## Pt2ZnGa4 (space group R-3m)
DFT-r2SCAN results
mean Bader basin volume (Pt): 23.3 Å³
mean Bader basin volume (Zn): 16.2 Å³
mean Bader basin volume (Ga): 15.4 Å³